Calculated properties

r²SCAN+rVV10 gives PtCu3 in Pm-3m an electronic density of states near the Fermi level (within about 0.2 eV) of 0.450 states/eV per atom and an average Fermi velocity of 5.941 10⁵ m/s.

Experiment gives SiSe2 (phase not stated) a band gap of 2.4 eV. GW (G0W0@PBEsol) predicts that silicon diselenide (SiSe₂) in C222₁ has a calculated bandgap of 3.00 eV.

PET-OMat-S (machine-learned potential) predicts that KLaSSe in R3m has a Hill shear modulus of 20.10 GPa, a modulus of elasticity (Hill average) of 50.31 GPa, a C11 of 70.88 GPa, a C12 of 21.83 GPa, a C13 of 18.83 GPa and a C33 of 48.57 GPa.

r2SCAN gives MgScCu2Ga2 in P-3m1 a mean atomic volume of 16.0 Å3/atom.

PBEsol+DMFT predicts that LaYCu₂O₆ in R32 has a long-time d-shell moment in the paramagnet (maximum over sites) of 0.106 μ_B, a largest instantaneous d-shell magnetic moment of 0.944 μ_B and a quasi-particle mass in units of the bare band mass of 1.317.

r²SCAN+SOC gives Ti2MoGa2 in C2/m an electronic density of states near the Fermi level (within about 0.2 eV) of 0.572 states/eV per atom.

HSE06 predicts that CsLaTe₂ in R3m (under uniaxial strain of +1.2% in the [112̄0] direction) has a calculated minimum direct band gap of 2.843 eV, a strain energy of 0.656 meV per atom and a uniaxial stress σ (positive in tension) of 0.399 GPa.

HSE06 gives Be₂SnSiAs₄ in I4̄ ((110) biaxial strain, ε = -0.8%) a relative change in the (110) interplanar spacing of 0.376 %.

HSE06 gives Y₂B in R3̄m a ΔH_f of -0.02 eV/atom.

PET-OMAD-S (machine-learned potential) gives cotunnite-type PbBr2 in Pnma a Hill shear modulus of 6.06 GPa, a modulus of elasticity (Hill average) of 16.50 GPa, a Poisson's ratio (Voigt–Reuss–Hill average) of 0.362, a longitudinal wave velocity of the polycrystalline aggregate of 2.033 km s⁻¹, a shear sound speed (polycrystalline) of 0.946 km s⁻¹ and a Debye temperature (elastic) of 102.0 K.

PET-MAD-S 1.6 (machine-learned potential) gives SrMg₂AsP in P3m1 (periodic 1/1 multilayer) a Hill shear modulus of 41.68 GPa, a modulus of elasticity (Hill average) of 97.98 GPa, a max. Γ phonon freq. (computed cell) of 294.2 cm^-1, a Poisson's ratio (Voigt–Reuss–Hill average) of 0.175, a longitudinal wave velocity of the polycrystalline aggregate of 5.637 km s⁻¹ and a shear sound speed (polycrystalline) of 3.536 km s⁻¹.

PBEsol predicts that MgCd₅Se₆ in R3 (remark: doubtful) has a static dielectric constant ε_0 of 10.1.